Task: estimate the HSE06 result for NaLa2NbO6 (R3, No. 146).
Answer: elastic constant C44 44.89 GPa, Poisson's ratio (Hill average) 0.217, longitudinal speed of sound in a polycrystal 4.775 km/s, transverse speed of sound in a polycrystal 2.871 km/s and elastic Debye temperature 389.5 K

Q: What does r²SCAN give for Sb2SO6 (C2/c, No. 15) (remark: without LO-TO splitting)?
A: The highest zone-center phonon is 1190 cm⁻¹.

Task: estimate the AM05 result for Ba2Zn3Si (P-6m2, No. 187).
Answer: density of states within about 0.2 eV of the Fermi level 0.575 states/eV per atom

Q: What does PET-OMat-S (machine-learned potential) give for MgHfZnGa (Pmmm, No. 47)?
A: The formation energy is -0.27 eV per atom.

In experiments on unstrained GaS (P63/mmc), the refractive index is 2.715 (at 633 nm). In experiments on unstrained GaS (hexagonal, P63/mmc), the electronic permittivity is 6.7 (in the basal plane).
Q: What does AM05 give for GaS (Pnnm, No. 58) (+2% [100] uniaxial strain)?
A: The mean electronic relative permittivity is 6.910 and the long-wavelength refractive index (mean over directions) is 2.629.

Q: What does PBEsol give for TbOF (P4/nmm, No. 129) (at the lattice parameters of ErOF)?
A: The magnetic moment is 2.00 μB per atom.

Task: estimate the LDA result for Mo2GaC (R3m, No. 160) (remark: doubtful: it includes the strain energy of another functional's geometry).
Answer: formation energy -0.18 eV per atom

Q: What does HSE06 give for ZrRuPdGa (F-43m, No. 216)?
A: The calculated band gap is 0.00 eV.